Within r2SCAN, RuOF in P41212 is found to have an unsigned quadrupole coupling constant (QCC) of O of 2.41 MHz, a frequency of the uppermost O NQR line of 0.662 MHz, a principal component of the electric field gradient at the fluorine site of -12.8 ×10²¹ V/m² and an asymmetry parameter of the electric field gradient at F of 0.17.

Within r2SCAN, SrCa(CO3)2 in C2/c is found to have a shear modulus of 28.8 GPa, a Young's modulus (Y) of 76.3 GPa, a Poisson's ratio (μ) of 0.32, a density of 3.29 g/cc, a bulk modulus under hydrostatic loading of 71.5 GPa and a universal anisotropy index A^U of 1.7.

Within r2SCAN, the 99Ru Mössbauer spectrum of MnSnRuO6 in P42nm is found to have an isomer shift at Ru nuclei with respect to a metallic Ru absorber of -0.21 mm/s, a Ru Mössbauer quadrupole coupling constant e²qQ of 1.28 mm/s, a principal component of the electric field gradient at the ruthenium site of 16.5 ×10²¹ V/m² and an asymmetry parameter of the electric field gradient at Ru of 0.02.

MnScC in C2/m was studied in r2SCAN, where its average Bader volume of Sc equals 10.1 Å3, its average Bader volume of Mn equals 12.7 Å3 and its average Bader volume of C equals 13.0 Å3.

Within r2SCAN, AlPt6Rh in P4/mmm is found to have a resistivity × MFP, worst axis of 9.91 ×10⁻¹⁶ Ω m² and a spin polarization of the current of 14 %.

NaZn2GaO4 in I-42m was studied in r2SCAN shifted to the HSE06 gap, where its n(0) equals 1.81, its high-frequency dielectric constant ε_∞ equals 3.28, its refractive index at a wavelength of 589 nm equals 1.86, its birefringence Δn at long wavelengths equals 0.005, its Δn at 589 nm equals 0.002 and its V_d equals 21.

Within r2SCAN+rVV10, TiPu3K4Te8 in R-3m is found to have an average Bader volume of K of 22.5 Å3, an average Bader volume of Pu of 23.4 Å3, an average Bader volume of Ti of 13.1 Å3 and an average Bader volume of Te of 48.4 Å3.

IrY3S2 in I4/mmm was studied in r2SCAN, where its distance between the nearest yttrium and iridium atoms equals 2.69 angstrom and its distance between the nearest yttrium and sulfur atoms equals 2.82 angstrom.

Within r2SCAN+rVV10, Ba3Sb2Se7 in C2/c is found to have a hull distance of 0.0 meV per atom, a cohesive energy per atom of 3.98 eV per atom, a density of 5.21 g/cc and a DFT+SOC formation energy of -1.379 eV per atom.

RuMgAs in P-62m was studied in r2SCAN, where its unsigned quadrupole coupling constant (QCC) of Ru equals 81.5 MHz and its frequency of the uppermost Ru NQR line equals 23.3 MHz.

Within r2SCAN, Nb4V3Rh in P4/mmm is found to have a calculated band gap of 0.0 eV.

BaGaSn in P63/mmc was studied in r2SCAN, where its distance between the nearest gallium and tin atoms equals 2.74 angstrom, its distance between the nearest barium and gallium atoms equals 3.41 angstrom and its distance between the nearest barium and tin atoms equals 3.59 angstrom.

Within r2SCAN+rVV10, SnBa2SbTe5 in Cmc21 is found to have a density of states at the Fermi level with spin-orbit coupling of 0.25 per eV per atom.

ZnPd8Sb2 in Immm was studied in r2SCAN, where its unsigned quadrupole coupling constant (QCC) of Sb equals 43.1 MHz and its frequency of the uppermost Sb NQR line equals 12.9 MHz.

Within r2SCAN, Ga2In2IrCa in Pmma is found to have a Ca 3d partial density of states at the Fermi level per eV per Ca atom of 0.16, an Ir 5d partial density of states at the Fermi level per eV per Ir atom of 0.20, an In 5s partial density of states at the Fermi level per eV per In atom of 0.016, an In 5p partial density of states at the Fermi level per eV per In atom of 0.20, a Ga 4s partial density of states at the Fermi level per eV per Ga atom of 0.030 and a Ga 4p partial density of states at the Fermi level per eV per Ga atom of 0.15.

ZnNi2Zr2 in Immm was studied in r2SCAN, where its elastic tensor component C44 equals 40.6 GPa, its elastic tensor component C55 equals 45.6 GPa and its elastic tensor component C66 equals 79.6 GPa.